First-principles data

With spin-polarised G₀W₀@r2SCAN, we obtain for alpha-oxovanadium(IV) sulfate (start: r²SCAN) a lowest empty d level relative to the conduction band minimum (G0W0 on top of r²SCAN) of 0.00 eV.